Simulation summary

Y2IrSi2 (C2/m, no. 12), substitutional Ni impurity at the Si site (NiSi) (next to 1 Ir, 1 Si and 7 Y), 1 of 12 replaced by HSE06 (remark: doubtful: the average over energy may be far from the value at the Fermi level itself, and can even change the other way) → DOS within ~0.4 eV of EF 0.420 states/eV per atom
Zr7NbNi (Fmm2) by r2SCAN → DOS within ~0.4 eV of EF 1.347 states/eV per atom